First-principles data

ordinary bond between two Si atoms near the boundary between SiO₂ and Si₀.₅Ge₀.₅(001) epitaxially strained to Si, 1.6 Å into the Si0.5Ge0.5 from interface 1, total charge 0, reaction: Si-Si + HCl → Si-Cl + H-Si / r²SCAN (remark: one path at one site in one model; not checked against measurements) / E_IS − E(site⁰) − E(HCl, gas) 0.51 eV / E_FS relative to neutral site + HCl(g) 1.01 eV